Computed values

When NiCu₆Au (#123) is calculated with r2SCAN meta-GGA, the Ni-site V_zz is -0.66 ×10²¹ V/m², the EFG asymmetry parameter η at the Ni site is 0.00, the modulus of the nickel nuclear quadrupole coupling e²Qq/h is 2.58 MHz and the highest nuclear quadrupole resonance frequency of nickel is 1.29 MHz.
When C₁₃H₁₃CuKN₂O₃S (#2) is calculated with r²SCAN+rVV10, the K-site V_zz is 2.53 ×10²¹ V/m², the EFG asymmetry parameter η at the K site is 0.96, the modulus of the potassium nuclear quadrupole coupling e²Qq/h is 3.69 MHz, the highest nuclear quadrupole resonance frequency of potassium is 2.11 MHz, the Cu-site V_zz is -5.31 ×10²¹ V/m² and the EFG asymmetry parameter η at the Cu site is 0.79.
When SrSnS₃ (#148) is calculated with r²SCAN+rVV10, the Sr-site V_zz is 0.86 ×10²¹ V/m², the EFG asymmetry parameter η at the Sr site is 0.00, the modulus of the strontium nuclear quadrupole coupling e²Qq/h is 6.35 MHz, the highest nuclear quadrupole resonance frequency of strontium is 1.06 MHz, the Sn-site V_zz is -0.55 ×10²¹ V/m² and the EFG asymmetry parameter η at the Sn site is 0.00.
We ran r2SCAN meta-GGA on LaYCu₂Ge₂ (#164) and found that its Cu-site V_zz is 7.55 ×10²¹ V/m², its EFG asymmetry parameter η at the Cu site is 0.00, its modulus of the copper nuclear quadrupole coupling e²Qq/h is 40.2 MHz, its highest nuclear quadrupole resonance frequency of copper is 20.1 MHz, its Ge-site V_zz is -0.54 ×10²¹ V/m² and its EFG asymmetry parameter η at the Ge site is 0.00.
When Ca₂Pt₃In (#166) is calculated with r2SCAN meta-GGA, the Ca-site V_zz is -0.13 ×10²¹ V/m², the EFG asymmetry parameter η at the Ca site is 0.00, the modulus of the calcium nuclear quadrupole coupling e²Qq/h is 0.130 MHz, the highest nuclear quadrupole resonance frequency of calcium is 0.028 MHz, the In-site V_zz is -12.4 ×10²¹ V/m² and the EFG asymmetry parameter η at the In site is 0.00.
We ran r²SCAN+rVV10 on Cs₃Rb₂NaBr₆ (#12) and found that its Rb-site V_zz is 2.26 ×10²¹ V/m², its EFG asymmetry parameter η at the Rb site is 0.13, its modulus of the rubidium nuclear quadrupole coupling e²Qq/h is 7.29 MHz, its highest nuclear quadrupole resonance frequency of rubidium is 3.65 MHz, its Na-site V_zz is 0.129 ×10²¹ V/m² and its EFG asymmetry parameter η at the Na site is 0.55.
We ran r2SCAN meta-GGA on HfZnAl (#194) and found that its Hf-site V_zz is -30.3 ×10²¹ V/m², its EFG asymmetry parameter η at the Hf site is 0.00, its modulus of the hafnium nuclear quadrupole coupling e²Qq/h is 2470 MHz, its highest nuclear quadrupole resonance frequency of hafnium is 529 MHz, its Zn-site V_zz is 2.36 ×10²¹ V/m² and its EFG asymmetry parameter η at the Zn site is 0.00.
We ran r2SCAN meta-GGA on In₂HfF₁₁ (#72) and found that its In-site V_zz is -6.22 ×10²¹ V/m², its EFG asymmetry parameter η at the In site is 0.68, its modulus of the indium nuclear quadrupole coupling e²Qq/h is 116 MHz, its highest nuclear quadrupole resonance frequency of indium is 18.6 MHz, its Hf-site V_zz is 16.7 ×10²¹ V/m² and its EFG asymmetry parameter η at the Hf site is 0.58.